First-principles data

r2SCAN run on tetragonal AlSi2(105) surface (I41/amd) finished: work function = 4.35 eV